Simulation summary

With LAK on r²SCAN geometries, we obtain for a Zn atom (bonded to 4 O; 3.38 Å from the defect) at an O vacancy holding one H (charge +1; as H on metal; the missing O was bonded to 1 In, 1 Ga and 2 Zn; nearest metals Ga at 1.9 Å, Zn at 2.0 Å, In at 2.1 Å, Zn at 2.6 Å and Ga at 3.5 Å) in InGaZnO4 (amorphous, quench rate = 270 K/ps) (remark: such values missed their lab check; a learned potential made the glass) a nuclear quadrupole coupling constant C_Q of ⁶⁷Zn of 38.0 MHz.